{"formula": "rutile TiO₂ with 2 Ti replaced by Al and 1 oxygen vacancy in a supercell of 8 formula units", "case": "film orientation: (110), biaxial strain: +1%, space group: Cm, configuration: lowest in energy found, axes: ideal rutile cell with a ≤ b", "xc": "r2SCAN+rVV10", "remark": "not checked against measurements", "lattice constant a [Å]": 4.543, "lattice constant b [Å]": 4.543, "lattice constant c [Å]": 2.984, "volume per formula unit [Å³]": 30.78, "largest deviation of a cell angle from 90° [degrees]": 0.8}
{"formula": "gaseous ZrCl4(C2H4)", "case": "name: tetrachloro(ethylene)zirconium", "xc": "ωB97M-V//ωB97X-D3(BJ)", "remark": "not checked against measurements", "vertical ionization energy [eV]": 10.83, "vertical electron affinity [eV]": 1.20, "adiabatic electron affinity [eV]": 2.06, "anion vertical detachment energy [eV]": 3.30}
{"formula": "amorphous In-Zn oxide (In:Zn = 1:1)", "case": "O atom (bonded to 1 In and 3 Zn at 1.98 to 2.09 Å), defect-free, quenched sample 4", "xc": "r2SCAN with semicore states", "remark": "such values missed their lab check; a learned potential made the glass; the sign means little, as η is near 1", "quadrupole coupling C_Q of ¹⁷O [MHz]": 3.18}
{"formula": "adlayer of CoCp on Al/Co-terminated CoAl(110)", "case": "in-plane cell area 1.6 nm²", "xc": "RPBE//rev-vdW-DF2", "remark": "not checked against measurements; the program warned about an electronic state", "mean formation energy per adsorbate (1.3 per nm², against Co(s), CH4(g) and H2(g)) [eV]": 6.04, "mean formation energy per adsorbate (4.4 per nm², against Co(s), CH4(g) and H2(g)) [eV]": 7.26}
{"formula": "the aqueous conversion of [Ca(C6H5O7)(H2O)5]⁻ (dodecahedral, singlet, ligand bound by 1 alcohol OH and 2 carboxyl O, protonated at coordinated alcohol O) to [Ca(C6H5O7)(H2O)4]⁻ (capped octahedral, singlet, ligand bound by 1 alcohol OH and 2 carboxyl O, protonated at coordinated alcohol O)", "case": "balanced by liquid water; ligand, in any protonation state: citrate", "xc": "LC-ωPBE-D3(BJ)/SMD//B3LYP-D4 with no outer waters", "remark": "not checked against measurements", "standard Gibbs energy change at 25 °C [kJ/mol]": -7.6}
{"formula": "β-Si₃N₄", "case": "Ge_N defect, N site surrounded by 3 Si atoms averaging 1.74 Å away, m_tot(q = -2) = 1 μB, m_tot(q = -3) = 0 μB", "xc": "r2SCAN + one-dimensional multiphonon theory with HSE06 coupling", "remark": "it has rearranged away from the named sites; one charge is never the lowest (negative U); the repulsion is overstated; such values missed their lab check badly, and real capture can be far faster", "direct multiphonon capture cross-section at 300 K (electron capture at charge -2) [cm²]": 4.9e-22}
{"formula": "amorphous InGaZnO4 (cooled at 270 K/ps)", "case": "In atom (with a share of the trapped electrons; neighbours O at 2.09, 2.13 and 2.36 Å; nearest metal In at 2.74 Å; 2.5 Å from the defect) at an O vacancy holding one H (charge -1; as H on metal; the missing O was bonded to 2 In and 2 Zn; nearest metals Zn at 1.9 Å, In at 2.0 Å, In at 2.5 Å, Zn at 2.8 Å and In at 3.5 Å)", "xc": "HSE06 ΔSCF on r2SCAN geometries", "remark": "not checked against measurements; a learned potential made the glass; metals trap two of the electrons, and in HSE06 such forms are almost never as stable as charge +1; includes a lasting rearrangement of the glass; without the cell's charged background, about 0.2 eV higher per unit of positive charge", "core-level In 3d binding-energy shift (relative to its element's mean in the defect-free film) [eV]": -0.06}
{"formula": "PbZrO3", "sg": "Pbam", "case": "Er on Zr's site, with the pure elements as reservoirs", "xc": "rev-vdW-DF2 with HSE06 band edges", "remark": "the guest's 4f shell is frozen; not checked against measurements", "formation energy with Fermi level in mid gap [eV]": 0.91, "most stable charge with Fermi level in mid gap [e]": -1}
{"formula": "an adlayer of atomic Al on Mo(321)", "case": "1.11 nm² cell", "xc": "RPBE//rev-vdW-DF2", "remark": "not checked against measurements; lies above a mixture of thinner and denser layers in rev-vdW-DF2", "mean formation energy per adsorbate (3.6 per nm², against Al(s)) [eV]": -1.26, "mean formation energy per adsorbate (7.2 per nm², against Al(s)) [eV]": -1.16, "mean formation energy per adsorbate (9.0 per nm², against Al(s)) [eV]": -1.08, "mean formation energy per adsorbate (11.7 per nm², against Al(s)) [eV]": -0.95, "mean formation energy per adsorbate (12.6 per nm², against Al(s)) [eV]": -0.89, "mean formation energy per adsorbate (14.4 per nm², against Al(s)) [eV]": -0.78}
{"formula": "Cl-covered Si(001)-2×1", "case": "reaction Si2H6(g) + Cl* → SiH3* + SiH3Cl(g) (exchange with a surface group; the two bonds swap partners) at a surface Ge atom next to Si, A = 2.36 nm² per surface cell", "xc": "rev-vdW-DF2//r2SCAN+rVV10", "remark": "not checked against measurements; includes a rearrangement after desorption", "desorption energy of the gaseous product [eV]": -0.17}
{"formula": "bare AlN(10-10) surface", "case": "surface Al atom (bonded to 4 N, and to Al of the adsorbate; 1.1 Å below the adsorbate-free surface's top heavy atom) beside intact adsorbed AlCl3, adsorbed at a surface density of 1.08 × 10¹⁴ per cm²", "xc": "PBEsol ΔSCF on r2SCAN+rVV10 geometries", "remark": "its lab check passed, but had no case like this; at best metastable, as a reacted form is lower", "core-level Al 2p3/2 binding-energy shift (relative to the substrate's own line) [eV]": 0.05}
{"formula": "Ni/Si-terminated NiSi(111) with adsorbed cyclo-C(CH₂CH₃)CH₂CH₂CH₂CH₂", "xc": "rev-vdW-DF2", "shortest bond from adsorbate C to surface Si [Å]": 1.98, "longest C-C bond length within the adsorbate [Å]": 1.55}